intermetallic LaNi4Pt(131) (Cmmm, no. 65) / r2SCAN / surface energy 1.8 J/m2
PrZn2Ga2 (I4/mmm) / r2SCAN / formation enthalpy -0.6 eV atom⁻¹
BiTaO4 (Pnna) / Boltzmann equation in the hybrid HSE06 / HSE06 BTE fraction of phonon thermal conductivity arising from intermode tunneling at room temperature 16.34 % / ratio of largest to smallest principal lattice thermal conductivity at room temperature from the phonon Boltzmann equation at the HSE06 level 1.36 / min. principal κL (300 K, BTE, HSE06) 3.21 W/m-K / mode-averaged relative phonon linewidth ⟨Γ/ω⟩ (HSE06 + BTE, 300 K) 2.69 % / κl,avg (HSE06, T = 300 K) 3.64 W/m-K
HfIrGe (Pnma) / r2SCAN / cell volume per atom 16 Å³ per atom
cadmium aluminum bismuth telluride (CdAlBiTe) (R3m, no. 160), temperature: 600, bands: hse06, carriers: electrons, doping: 19 / phonons at Γ and the response to a field (r2SCAN+rVV10) / AMSET input static dielectric constant ε0 13.9 / effective polar-optical-phonon (POP) energy 23 meV
thallium gadolinium selenide (TlGdSe2) (R-3m, no. 166) / r2SCAN with the gap of HSE06, with independent particles / Im(ñ) of the film at 365 nm 0.54 / thin-film refractive index (n) at λ = 365 nm 3.85
barium zinc oxide (BaZn2O3) (Cmc21, no. 36) / the Bethe-Salpeter equation for an X-ray absorption spectrum (on r2SCAN's bands) (remark: at one of O's 2 sites) / BSE absorption cross-section at the first O K-edge peak 2.06 Mb
intermetallic TmZr2Sn (Cmcm, no. 63) / PBEsol / Allen–Dynes logarithmic average frequency 13.5 meV / product λ⟨ω²⟩ of EPC constant and mean square phonon frequency 66 meV²